Calculations on NiLuP (space group P-6m2, #187) (wavelength: 633, thickness: 10) with PBE, for the best-conducting or the mean polarisation yield a lowest plasmon energy (best-conducting or mean polarization) of 16.65 eV. With linear response in PBEsol, we obtain for LuYHg2 (space group Fm-3m) a total EPC strength of 0.51.